Simulation summary

crystal; space group; case; functional; electronic density of states near the Fermi level (within about 0.4 eV) [states/eV per atom]
Ir7Ga; Fm-3m; substitutional Ni on the Ir site (next to 12 Ir), 14.3% Ni; r2SCAN+SOC; 1.114
Ba4IrCuZn2; P-6m2; neutral Ba vacancy (next to 3 Ir and 3 Zn), 32-atom cell; DFT-PBEsol; 0.686